- diamond (C), substitutional iridium dopant, in the q = -1 charge state: HSE06 (remark: from a small supercell, whose images affect the defect strongly) nearest-neighbor Ir–C distance 1.82 Å, Ir–C distance (2nd to 4th nearest C atoms) 1.86 Å